DFT results

## coherently strained Al0.25Ga0.75N on GaN(0001), Ga atom (bonded to 4 N at 1.93 to 1.95 Å; 2.4 Å from the defect's centre; 6.1 Å into the GaN from the interface at the Ga face (0001) of GaN) at interstitial H (charge +1; 5.4 Å into the GaN from the interface at the N face (000-1) of GaN) in a stack
PBEsol ΔSCF on HSE06 geometries results
remark: atoms' shifts narrowly missed their lab check; one small model of the interface; the alloy is an ordered stand-in
initial-state part of the Ga 2p shift (relative to the mean line inside the GaN without the defect): 0.36 eV
final-state (screening) part of the Ga 2p shift (relative to the mean line inside the GaN without the defect): 0.01 eV